Computed values

r²SCAN predicts that Pt4CuAl3 in I4/mmm has a free-carrier plasma energy without interband screening of 5.36 eV, a minimum Drude plasma frequency over polarization directions of 4.85 eV, an energy of the lowest plasmon mode of 19.55 eV, a Q_LSP (−ε′/ε″) at 633 nm of 0.37, an opaque-surface solar absorptance α_sol of 37 % and a visible light transmittance of a 10 nm film of 35 %.
r²SCAN predicts that Ti3Mo2Ga in Cmmm has a free-carrier plasma energy without interband screening of 3.18 eV, a minimum Drude plasma frequency over polarization directions of 2.97 eV, an energy of the lowest plasmon mode of 15.63 eV, an opaque-surface solar absorptance α_sol of 39 %, a visible light transmittance of a 10 nm film of 17 % and a spectral width of the hyperbolic regime of 0.00 eV.
r²SCAN gives Fe₃AuN in Pm3̄m, No. 221 a free-carrier plasma energy without interband screening of 3.36 eV, an energy of the lowest plasmon mode of 10.75 eV, an opaque-surface solar absorptance α_sol of 47 %, a visible light transmittance of a 10 nm film of 27 % and an average interband ε₂ between 800 and 2500 nm of 29.
r²SCAN gives V₅Cr₄Mn in P4/mmm, No. 123 a free-carrier plasma energy without interband screening of 5.29 eV, a minimum Drude plasma frequency over polarization directions of 4.35 eV, an energy of the lowest plasmon mode of 10.37 eV, an opaque-surface solar absorptance α_sol of 43 %, a visible light transmittance of a 10 nm film of 15 % and a spectral width of the hyperbolic regime of 0.00 eV.
r²SCAN predicts that TiTa₆Ru₅ in Cmmm, No. 65 has a free-carrier plasma energy without interband screening of 3.38 eV, a minimum Drude plasma frequency over polarization directions of 2.94 eV, an energy of the lowest plasmon mode of 16.22 eV, an opaque-surface solar absorptance α_sol of 39 %, a visible light transmittance of a 10 nm film of 16 % and a spectral width of the hyperbolic regime of 0.00 eV.
r²SCAN predicts that SmAg2Ge2 in I4/mmm has a free-carrier plasma energy without interband screening of 4.32 eV, a minimum Drude plasma frequency over polarization directions of 3.89 eV, an energy of the lowest plasmon mode of 14.45 eV, a Q_LSP (−ε′/ε″) at 633 nm of 0.07, an opaque-surface solar absorptance α_sol of 45 % and a visible light transmittance of a 10 nm film of 32 %.
r²SCAN gives Ba₄Bi₃ScO₁₂ in Im3̄m, No. 229 a free-carrier plasma energy without interband screening of 1.80 eV, an energy of the lowest plasmon mode of 0.95 eV, a width of the transparent window on the high-energy side of the plasmon of 0.69 eV, an opaque-surface solar absorptance α_sol of 80 %, a visible light transmittance of a 10 nm film of 72 % and an average interband ε₂ between 800 and 2500 nm of 0.88.
r²SCAN predicts that Ba3Pd4As4 in Pmmm has a free-carrier plasma energy without interband screening of 3.14 eV, a minimum Drude plasma frequency over polarization directions of 2.67 eV, an energy of the lowest plasmon mode of 12.09 eV, an opaque-surface solar absorptance α_sol of 58 %, a visible light transmittance of a 10 nm film of 45 % and a spectral width of the hyperbolic regime of 0.00 eV.